[MACE-MPA-0 (machine-learned potential)] RuPt4Pd3 (space group I4/mmm): isotropic shear modulus μ (Hill approximation) = 77.35 GPa, E_Hill = 207.8 GPa, elastic stiffness coefficient c11 = 288.1 GPa, elastic stiffness coefficient c12 = 189.7 GPa, elastic stiffness coefficient c13 = 187.1 GPa, elastic stiffness coefficient c33 = 282.4 GPa
[HSE06 hybrid DFT] yttrium fluoroselenide(10-10) surface (space group P6_3/mmc), 7.0 Å thick layer: computed bandgap energy = 3.42 eV
[rev-vdW-DF2] ScAgZnAl (space group F-43m), Sn_Al, 1 in every 8 substituted (remark: doubtful: it includes the strain energy of another functional's geometry): ΔE_sub = 0.48 eV
[r2SCAN+SOC] CaCuBi (space group P4/nmm), Sn_Bi, 1 in every 8 substituted (remark: doubtful: it includes the strain energy of another functional's geometry): ΔE_sub = -0.11 eV
[HSE06 hybrid DFT] Pd5Cu4(101) surface (space group I4/mmm), 10.1 Å thick layer: computed bandgap energy = 0.00 eV
[r2SCAN+SOC] VMnGa (space group I4mm), neutral Vac_Ga, relative to the pure elements, supercell of 27 atoms: E_form = 2.30 eV
[HSE06 hybrid DFT] GaAlAsSb(100) surface (space group Pmm2), 6.3 Å thick layer: computed lowest direct bandgap = 1.071 eV
[HSE06+D3] ZrSnS4 (space group Pmc2_1), free-standing 2D crystal, 2 ML: energy of cleavage = 0.23 J m-2
[HISS] Ti2Nb(001) surface (space group I4/mmm), 4.4 Å thick layer: work function = 3.20 eV
[rVV10] ZrSn2Se6 (space group R-3) (remark: doubtful: it relaxed to a cell whose proportions differ from the given one's by over 8%): elastic stiffness coefficient c33 = 32.59 GPa, elastic stiffness coefficient c44 = 6.60 GPa, Poisson's ratio from the Hill-averaged bulk and shear moduli = 0.332
[HSE06 hybrid DFT] TaMo3Si2Ge6 (space group Pm), neutral Ta_Mo (next to 5 Ge and 4 Si), relative to the pure elements, supercell of 24 atoms (remark: doubtful: it includes the strain energy of another functional's geometry): E_form = 0.19 eV
[DFT (PBEsol)] Hf3Mn2Ir(110) surface (space group P4/mmm), 8.9 Å thick layer: DOS near EF (about ±0.2 eV) = 0.910 states/eV per atom, near-EF spin polarization = -57.06 %, max. atomic spin moment ms = 2.487 μB
[DFT (PBEsol)] tin disulfide, free-standing 2D crystal: ionisation energy = 6.75 eV
[r2SCAN+rVV10] Ni6SiS2 (space group I4mm), neutral Ni_Si, relative to the pure elements, supercell of 36 atoms (remark: doubtful: it includes the strain energy of another functional's geometry): E_form = 2.13 eV
[DFT (PBEsol)] tetragonal strontium titanate, vanadium on the Sr site, 1 in every 8 substituted (remark: doubtful: differences from other cells or methods may come from unequal k-meshes, smearings or other settings): max. atomic spin moment ms = 2.057 μB
[revTPSS] titanium trialuminide (space group I4/mmm), Nb_Ti (site 2 of 2), x_Nb = 12.5%: DOS near EF (about ±0.4 eV) = 0.359 states/eV per atom
[rVV10] HfPt2SSe5 (space group P3m1), Te_Se (site 5 of 5), 1 in every 20 substituted: DOS near EF (about ±0.4 eV) = 0.179 states/eV per atom
[HSE06 hybrid DFT] MgCd2SSe2(010) surface (space group Imm2), 12.6 Å thick layer: computed bandgap energy = 2.59 eV
[r2SCAN meta-GGA] CaGeO3 (space group R-3), (11-20) surface, 7.7 Å film: computed lowest direct bandgap = 3.340 eV
[DFT (PBEsol)] Ba2SrSeO6(110) surface (space group Fm-3m), 8.8 Å thick layer: surface formation energy = 1.15 J m-2
[r2SCAN meta-GGA] Cu2SnSSe2(110) surface (space group Cmc2_1), 17.6 Å thick layer: ionisation energy = 5.18 eV
[r2SCAN+SOC] CsPSSe2(110) surface (space group Immm), 5.7 Å thick layer (remark: doubtful: it includes the strain energy of another functional's geometry): surface formation energy = 0.08 J m-2
[BEEF-vdW] Y2RuIr3Si4 (space group C222), Al_Si (site 2 of 3), 1 in every 12 substituted: DOS near EF (about ±0.4 eV) = 0.516 states/eV per atom
[HSE06 hybrid DFT] rock-salt scandium monoselenide (space group Fm-3m), N_Se, 1 in every 16 substituted: DOS near EF (about ±0.4 eV) = 0.484 states/eV per atom